First-principles data

TM run on NiAs-type CoSb, (11-20)-oriented surface, film 9.6 angstroms in thickness finished: vacuum work function = 4.76 eV
HSE06 run on intermetallic Ti3Ga, (111) thin film, film thickness ~9 Å finished: vacuum work function = 4.32 eV
PBEsol run on Mg2Au4AgAl (R-3m), (11-20) surface, 4.5 Å film finished: vacuum work function = 4.38 eV
r2SCAN run on intermetallic MnCuGa, (11-20) thin film, film thickness ~8 Å finished: vacuum work function = 4.66 eV